* reaction Si(CH3)3(N(C(CH3)(NCH3))(CH3))* → Si(CH3)2(N(C(CH3)(NCH3))(CH3))* + CH3* on Ru(0001): rev-vdW-DF2 (remark: this method missed its lab check) activation barrier from the adsorbed reactant 0.54 eV, energy of the transition state relative to the gas-phase reactant -1.52 eV
* MoH(CO)2* dissociation to Mo(CO)2* + H* at the (110) surface of molybdenum: optB88-vdW//rev-vdW-DF2 (remark: the same calculation in rev-vdW-DF2 missed its lab check) activation barrier from the adsorbed reactant 0.22 eV